Compound	System	Method	Remark	Result
the aqueous oxidation of the Ge-Si bond of GeHF2-SiH3 (a cluster model of SiGe) by H2O2	3 further explicit waters, etchant at 1 mol/L, multistep oxidation	ωB97M-V/C-PCM//B3LYP-D4	this method missed its lab check; ωB97M-V's barriers for Ge and SiGe are far above those from measured etch rates	decadic logarithm of the Eyring–Polanyi rate per bond in s⁻¹ at 25 °C with etchant at 1 mol dm⁻³ -0.8
Ge(100)-(2×1):Cl (one Cl per dimer atom) with 3.1 O per nm² adsorbed	removal of one surface atom as GeO(g), cell area 1.28 nm²	HSE06//r2SCAN+rVV10	not checked against measurements; a rebuilt layer, which a real surface needn't reach; an upper bound	ΔE_rem (minimum over sites found, any ligands supplied by the surface) 3.10 eV
Ga+V co-substituted HfO₂ with the tetragonal P42/nmc structure (cation-site fractions: 9.38% Ga, 9.38% V)	cell and ions relaxed to zero stress, single Hf₂₆Ga₃V₃O₆₄ SQS cell	r2SCAN+rVV10	the tetragonal cell is distorted, and is tetragonal only on average	effective coordination number around O 2.8; mean bond distance of O to its bonded neighbours 2.039 Å
gas-phase dissociative electron attachment e⁻ + MgCp(OSiMe3) → MgCp⁻ + OSiMe3	-	PBE0-D3(BJ)//ωB97X-D3(BJ)	not checked against measurements	thermochemical threshold at 0 K 3.85 eV
vapor-phase oxidative addition (OA) step PtCl₂(CO)₂ + GeH₄ → PtH(GeH₃)Cl₂(CO)₂	-	transition-state theory with Eckart tunneling on CCSD(T)//ωB97X-D3(BJ)	the same calculation in ωB97M-V missed its lab check on rates; may be far slower at low pressure; its basis overbinds saddles with such heavy atoms, so the barrier is probably too low	log10 of the high-pressure-limit rate constant (cm³ molecule⁻¹ s⁻¹) at 100 °C -24.2; log10 of the high-pressure-limit rate constant (cm³ molecule⁻¹ s⁻¹) at 200 °C -21.8; log10 of the high-pressure-limit rate constant (cm³ molecule⁻¹ s⁻¹) at 300 °C -20.2; log10 of the high-pressure-limit rate constant (cm³ molecule⁻¹ s⁻¹) at 400 °C -19.1
H-covered diamond(001)-2×1	neutral S atom on C's site, 1.01 nm² cell	RPBE//r2SCAN+rVV10	r2SCAN+rVV10 missed its lab check; a carrier lies partly on the slab's underside; its electronic state is in doubt; the dopant has lost some of that site's bonds	ΔE_seg (L9 → L2), <0 favourable -5.11 eV; segregation energy from layer 9 to layer 3 (beneath a dimer row), negative if favorable -1.51 eV
a-InGaZnO (In:Ga:Zn = 2:1:2)	In atom (bonded to 6 O at 2.05 to 2.42 Å), pristine structure from quench run 7	r2SCAN with semicore states	such values missed their lab check, which had only other elements; a learned potential made the glass	¹¹⁵In quadrupolar coupling constant C_Q -170 MHz
vapor-phase abstraction reaction of IrH(PF₃)₄ with chlorine atoms producing Ir(PF₃)₄ and HCl	-	transition-state theory with Eckart tunneling on ωB97M-V//ωB97X-D3(BJ)	not checked against measurements; in ωB97M-V at 300 °C it's limited by collisions, so only an upper bound; overstated, as the saddle lies below the reactants; strong spin-orbit coupling is left out	log10 P_rxn (per collision, T = 100 °C, high-pressure limit) 0.0; log10 P_rxn (per collision, T = 200 °C, high-pressure limit) -0.1; log10 P_rxn (per collision, T = 300 °C, high-pressure limit) -0.2; log10 P_rxn (per collision, T = 400 °C, high-pressure limit) -0.4